Formula, Symmetry, Method, Result, experimental value
orthorhombic C₂Mo₃, No. 58, anisotropic Eliashberg theory in r²SCAN, anisotropic Eliashberg Tc (r2SCAN) 11.0 K, "C2Mo3 (complex hexagonal, P63/mmc): superconducting temperature 9 K (transition midpoint, quenched, sensitive to quench severity)"
rhombohedral CdNa₄P₂, No. 166, HSE06, theoretical band gap 1.5 eV, -